First-principles data

compound	symmetry	functional	result
Y2Ru5InSi2	P4/mbm	r2SCAN	electrons per atom (filled shells, In 5p) 2.2; band centre from the Fermi level (filled shells, In 5p) -2.64 eV; electrons per atom (filled shells, Si 3p) 2.6; band centre from the Fermi level (filled shells, Si 3p) -3.92 eV
cubic ZnZrF6	-	r2SCAN	electrons per atom (filled shells, Zn 3d) 10; band centre from the valence band top (filled shells, Zn 3d) -2.11 eV; electrons per atom (filled shells, Zr 4d) 1.5; band centre from the valence band top (filled shells, Zr 4d) -3.07 eV; electrons per atom (filled shells, F 2p) 5.6; band centre from the valence band top (filled shells, F 2p) -2.14 eV
CeIr3Si2	Imma	r2SCAN	electrons per atom (filled shells, Si 3p) 2.7; band centre from the Fermi level (filled shells, Si 3p) -4.90 eV
K3Na2LiI6	#12	r2SCAN+rVV10	electrons per atom (filled shells, K 3p) 6.0; band centre from the valence band top (filled shells, K 3p) -12.45 eV; electrons per atom (filled shells, I 5p) 5.7; band centre from the valence band top (filled shells, I 5p) -0.83 eV
Mg2Ag5Au5	#12	r2SCAN	electrons per atom (filled shells, Ag 4d) 9.9; band centre from the Fermi level (filled shells, Ag 4d) -4.96 eV; electrons per atom (filled shells, Au 5d) 9.8; band centre from the Fermi level (filled shells, Au 5d) -4.56 eV
AgCuSbS4	#74	r2SCAN	electrons per atom (filled shells, Sb 5p) 2.4; electrons per atom (filled shells, S 3p) 4.7; band centre from the Fermi level (filled shells, S 3p) -3.47 eV
Sc4GaAsTe2	P2/m	r2SCAN	electrons per atom (filled shells, Te 5p) 4.7; band centre from the Fermi level (filled shells, Te 5p) -3.70 eV
C15H9BrMnN3O3	#2	r2SCAN+rVV10	electrons per atom (filled shells, Mn 3d) 5.9; band centre from the valence band top (filled shells, Mn 3d) -1.50 eV; electrons per atom (filled shells, C 2p) 2.6; band centre from the valence band top (filled shells, C 2p) -5.40 eV; electrons per atom (filled shells, O 2p) 4.4; band centre from the valence band top (filled shells, O 2p) -6.14 eV
TaNiPd2	#59	r2SCAN	electrons per atom (filled shells, Ta 5d) 3.9; band centre from the Fermi level (filled shells, Ta 5d) -3.16 eV; electrons per atom (filled shells, Ni 3d) 8.9; band centre from the Fermi level (filled shells, Ni 3d) -1.78 eV; electrons per atom (filled shells, Pd 4d) 9.2; band centre from the Fermi level (filled shells, Pd 4d) -3.87 eV
MnFeAl4	#123	r2SCAN	electrons per atom (filled shells, Mn 3d) 5.9; band centre from the Fermi level (filled shells, Mn 3d) -2.50 eV; electrons per atom (filled shells, Fe 3d) 7.1; band centre from the Fermi level (filled shells, Fe 3d) -1.89 eV; electrons per atom (filled shells, Al 3p) 2.3; band centre from the Fermi level (filled shells, Al 3p) -4.29 eV
Ni	P63/mmc	r2SCAN	electrons per atom (filled shells, Ni 3d) 8.8; band centre from the Fermi level (filled shells, Ni 3d) -2.39 eV
RbTmO2	#166	r2SCAN	electrons per atom (filled shells, Rb 4p) 5.9; band centre from the valence band top (filled shells, Rb 4p) -10.05 eV; electrons per atom (filled shells, Tm 5d) 1.3; band centre from the valence band top (filled shells, Tm 5d) -1.69 eV; electrons per atom (filled shells, O 2p) 5.1; band centre from the valence band top (filled shells, O 2p) -1.13 eV
NaZn2GaCl6	C2/c	r2SCAN+rVV10	electrons per atom (filled shells, Zn 3d) 10; band centre from the valence band top (filled shells, Zn 3d) -6.37 eV; electrons per atom (filled shells, Ga 4s) 1.9; band centre from the valence band top (filled shells, Ga 4s) -2.36 eV; electrons per atom (filled shells, Ga 4p) 0.8; electrons per atom (filled shells, Cl 3p) 5.6
KSr2UO5	#71	r2SCAN+U	electrons per atom (filled shells, K 3p) 6.0; band centre from the valence band top (filled shells, K 3p) -14.20 eV; electrons per atom (filled shells, U 6d) 1.7; band centre from the valence band top (filled shells, U 6d) -3.94 eV; electrons per atom (filled shells, U 5f) 2.6; band centre from the valence band top (filled shells, U 5f) -1.59 eV
Rh2AgSn2	P4/mbm	r2SCAN	electrons per atom (filled shells, Sn 5p) 2.7; band centre from the Fermi level (filled shells, Sn 5p) -4.11 eV
TaPd15Sn4	#123	r2SCAN	electrons per atom (filled shells, Sn 5p) 2.4; band centre from the Fermi level (filled shells, Sn 5p) -4.52 eV
C16H14O2	#18	r2SCAN+rVV10	electrons per atom (filled shells, C 2p) 2.8; band centre from the valence band top (filled shells, C 2p) -4.38 eV; electrons per atom (filled shells, H 1s) 0.7; band centre from the valence band top (filled shells, H 1s) -5.18 eV; electrons per atom (filled shells, O 2p) 4.6; band centre from the valence band top (filled shells, O 2p) -2.94 eV
Sr2AuIn3	Fmmm	r2SCAN	electrons per atom (filled shells, Au 5d) 9.7; band centre from the Fermi level (filled shells, Au 5d) -4.36 eV; electrons per atom (filled shells, In 5s) 1.3; band centre from the Fermi level (filled shells, In 5s) -5.56 eV; electrons per atom (filled shells, In 5p) 2.6; band centre from the Fermi level (filled shells, In 5p) -2.04 eV
Cs3AgPb2Br9	#164	r2SCAN+rVV10	electrons per atom (filled shells, Pb 6p) 1.5; electrons per atom (filled shells, Br 4p) 5.5; band centre from the Fermi level (filled shells, Br 4p) -2.21 eV
SrCuGa2Al	#119	r2SCAN	electrons per atom (filled shells, Al 3p) 2.3; band centre from the Fermi level (filled shells, Al 3p) -3.36 eV
KTlCa2F8	#47	r2SCAN	electrons per atom (filled shells, F 2p) 5.7; band centre from the valence band top (filled shells, F 2p) -1.96 eV
Ru2GeSi	#123	r2SCAN	electrons per atom (filled shells, Si 3p) 2.5; band centre from the Fermi level (filled shells, Si 3p) -5.36 eV
LaAg2Zn5	Immm	r2SCAN	electrons per atom (filled shells, Zn 3d) 10; band centre from the Fermi level (filled shells, Zn 3d) -7.44 eV
Rb5AgAs2	#194	r2SCAN+rVV10	electrons per atom (filled shells, Rb 4p) 6.0; band centre from the valence band top (filled shells, Rb 4p) -12.38 eV; electrons per atom (filled shells, Ag 4d) 9.8; band centre from the valence band top (filled shells, Ag 4d) -4.19 eV; electrons per atom (filled shells, As 4s) 1.8; band centre from the valence band top (filled shells, As 4s) -9.17 eV